First-principles data

Formula, Case, Method, Remark, Net s spin on the atom (in its PAW sphere) [electrons], Net p spin on the atom (in its PAW sphere) [electrons], Net d spin on the atom (in its PAW sphere) [electrons]
a-InGaZnO4, "In atom (neighbours O at 2.06, 2.10, 2.10, 2.28 and 2.36 Å; nearest metal Ga at 2.96 Å; 2.15 Å from the defect) at an O vacancy (charge +1; the missing O was bonded to 2 In and 1 Ga; nearest metals Ga at 1.9 Å, In at 2.1 Å, In at 3.0 Å, Ga at 3.7 Å and Ga at 3.7 Å)", LAK on r2SCAN geometries, a learned potential made the glass; it may ionize in a larger cell; this form is never the stable one in HSE06, 0.021, 0.025, 0.009